Calculations on Ag3NbTe3S (R3m) with PET-OMAD-S (machine-learned potential) yield a volume per atom of 29.9 Å^3/atom.

Calculations on an isolated sheet of WMo2S6 (Cm) (1-layer) with PET-OMat-S (machine-learned potential) (remark: doubtful: it includes the strain energy of another functional's geometry) yield a formation energy from the elements of -0.88 eV/atom.

With DFT-PBE, we obtain for W3Pd2GeSi3 (Fmm2) a N(E) within ~0.4 eV of EF of 0.694 states/eV per atom.

With DFT-PBE, we obtain for a neutral vacant O site (Va_O) in ZnCr2O4 (I41/amd) (28-atom cell, μi = μi(pure element)) a ΔEf of 4.50 eV.

Calculations on Cd2SeS (P-4m2) with HSE06@PBE yield a computed bandgap energy of 1.65 eV.

Experimentally, NaF (Fm-3m) has a formation enthalpy of -2.949 eV/atom (from solid metal and gaseous halogen). Calculations on rock-salt NaF with DFT-PBE yield a formation energy from the elements of -2.71 eV/atom.

With DFT-PBEsol, we obtain for the (100) face of epsilon-Au3In (4.7 Å thin film) a surface energy of 0.80 J m-2.

Calculations on FeCoNi2 (Pmmm) with EAM (force field) yield a frequency of the lowest Γ-point optical mode (negative values denote imaginary frequencies) of 105.4 cm⁻¹.